With r²SCAN, we obtain for the (110) surface of TiTaIr2 (space group P4/mmm) (8.2 Å film) a work function φ of 4.58 eV.

Calculations on Cd replacing Si in quartz (silicon dioxide) (space group P3₂21, No. 154) (sublattice concentration 1/18) with r²SCAN yield a substitution energy of 11.39 eV.

Calculations on Ga₂Ba₃ (space group C2/c, No. 15) with GGA-PBEsol yield an elastic Debye temperature θ_D of 132.4 K.

Calculations on RhCo8S8 (space group I4/mmm) with HISS (remark: doubtful: the cell isn't fully relaxed) yield a DOS near E_F (about ±0.4 eV) of 0.275 states/eV per atom.

With GGA-PBEsol, we obtain for RbNbCl6 (space group R-3) (remark: doubtful) a hole eff. mass (directional harmonic avg.) of 2.242 m₀.

Calculations on a slab model of the (100) surface of Co₂Ge (dicobalt germanide) (about 7 Å thick, with iridium in place of the outermost cobalt) with r²SCAN (remark: doubtful) yield a work function φ of 4.80 eV.

With r²SCAN, we obtain for the (11-20) surface of MgCd4Se2Te3 (space group R3m) (4.5 Å film) a calculated minimum vertical band gap of 2.476 eV.

Calculations on BeAg2SiTeSe3 (space group P1) with r²SCAN (remark: doubtful) yield a hole eff. mass (directional harmonic avg.) of 0.360 m₀.

With GGA-PBEsol, we obtain for a (101̄0) slab of kotulskite (palladium monotelluride) (space group P6₃/mmc, No. 194) (10.8 Å thick film) a DOS near E_F (about ±0.2 eV) of 0.471 states/eV per atom.

With BEEF-vdW, we obtain for a (110) slab of Ga₅Mg (space group C2/m, No. 12) (3.7 Å thick film) (remark: doubtful: it includes the strain energy of another functional's geometry) a surface energy σ of 0.63 J m⁻².

Calculations on AlGa₈Ni₆ (space group R3̄, No. 148) with r²SCAN+rVV10 yield a DOS near E_F (about ±0.4 eV) of 0.262 states/eV per atom.

Calculations on Pd2PtAu7Ag (space group Cm) with r²SCAN yield an average volume per atom of 16.8 Å3/atom.

With LDA, we obtain for a (100) slab of NaCsPo (space group P4/nmm, No. 129) (5.4 Å thick film) a VBM depth below vacuum of 2.98 eV.

Calculations on Heusler InNi₂Sc with HISS yield a DOS near E_F (about ±0.4 eV) of 0.423 states/eV per atom.

Calculations on Cd replacing Cr in CrNa₃H₆ (space group R3̄, No. 148) (sublattice concentration 1/7) with r²SCAN yield a substitution energy of 3.58 eV.

Calculations on NiPt₅Ge₄ (space group Amm2, No. 38) with r²SCAN+SOC yield a DOS near E_F (about ±0.4 eV) of 0.405 states/eV per atom.

Calculations on a neutral Ge-on-Zn antisite defect (site 1 of 2) in Zn₃GeSb₄ (space group I4̄2m, No. 121) (32-site supercell) with LDA yield a DOS near E_F (about ±0.4 eV) of 0.398 states/eV per atom.

Calculations on a (110) slab of Al₅RhIr₄ (space group P4/mmm, No. 123) (8.5 Å thick film) with LDA yield a work function φ of 5.19 eV.

Calculations on a sheet of USeO5 (space group P21/m) (2 layers) with r²SCAN+D3(BJ) yield a calculated energy gap of 2.38 eV.

With PET-OMat-S (machine-learned potential), we obtain for Al₂CuAg₂ (space group R3̄m, No. 166) (remark: without LO-TO splitting) a maximum zone-center phonon frequency (no LO-TO splitting) of 274 cm⁻¹.

Calculations on a neutral Ba vacancy (next to 7 Zn) in Ba4AgZn3 (space group Pmm2) (32-atom cell) with WC yield a DOS near E_F (about ±0.4 eV) of 0.856 states/eV per atom.

With GGA-PBEsol, we obtain for Se replacing P in Cs₃BP₂ (space group C2/c, No. 15) (sublattice concentration 1/8) a calculated largest eigenvalue gap in the neighborhood of the Fermi level of 1.589 eV and a calculated electronic gap between occupied and empty levels of 0.000 eV.

With r²SCAN, we obtain for a neutral Zn-on-Zr antisite defect in Bi₂ZnZr₃Hf₃ (space group P31m, No. 157) (27-site supercell) a DOS near E_F (about ±0.4 eV) of 0.590 states/eV per atom.

With PET-OMat-S (machine-learned potential), we obtain for a neutral P-on-Sb antisite defect in Sc₂Ba₂Sb₂P (space group I4/mmm, No. 139) (35-atom cell, μ_i = μ_i(pure element)) a formation energy E_f of 0.29 eV.

With GGA-PBEsol, we obtain for Al replacing Cd in NiCdCs₂F₆ (space group Fm3̄m, No. 225) (sublattice concentration 1/4) (remark: not the ground state) a lattice parameter a of 8.567 Å, a mean distance between the dopant and its 6 nearest neighbours of 1.845 Å and a ΔV_atom/V_atom of -0.759 %.

With r²SCAN, we obtain for a (001) slab of rock-salt gallium(III) phosphide (space group Fm3̄m, No. 225) (12.7 Å thick film) a surface energy σ of 0.45 J m⁻². As measured, GaP (zinc-blende, F-43m) has a surface energy of 1.9 J/m² ((110) face).

Calculations on Zr2Ni2GaSb (space group I-42d) with SevenNet-l3i5 (machine-learned potential) yield a Hill-averaged shear modulus G_H of 35.30 GPa, a Young's modulus (Voigt–Reuss–Hill average) of 96.72 GPa, an elastic stiffness coefficient c11 of 194.1 GPa, an elastic stiffness coefficient c12 of 88.98 GPa, an elastic stiffness coefficient c13 of 89.50 GPa and an elastic stiffness coefficient c33 of 191.2 GPa.

Calculations on a nanosheet of RhTeCl with GGA-PBEsol yield a VBM depth below vacuum of 5.42 eV.

Calculations on a (100) slab of W₅Nb₄ (space group I4/mmm, No. 139) (9.6 Å thick film) with GGA-PBEsol (remark: doubtful) yield a DOS near E_F (about ±0.2 eV) of 0.999 states/eV per atom.

Calculations on Mo₃Nb₂ (space group P4/mmm, No. 123) with PET-OMAD-S (machine-learned potential) yield a bulk modulus of 213 GPa.

Calculations on the (100) surface of Zr3CoSi2 (space group Pnma) (10.5 Å film) with HSE06 yield a DOS near E_F (about ±0.2 eV) of 0.439 states/eV per atom.

Calculations on Ga₄Ir₃RuY₂ (space group P4̄m2, No. 115) with r²SCAN+SOC yield a DOS near E_F (about ±0.4 eV) of 0.470 states/eV per atom.